Task: estimate the LAK on r2SCAN geometries result for an O atom (bonded to 3 In and 1 Zn; to 2 In and 2 Zn without the defect; 2.66 Å from the defect) at interstitial H (charge -1; as H on metal; nearest metals Zn at 1.7 Å, In at 1.8 Å, Zn at 2.9 Å, Ga at 3.2 Å and In at 3.4 Å) in amorphous InGaZnO4 (cooled at 270 K/ps) (remark: such values missed their lab check; a learned potential made the glass; usually not the lowest form at this charge; includes a lasting rearrangement of the glass).
Answer: NQCC C_Q for ¹⁷O -2.51 MHz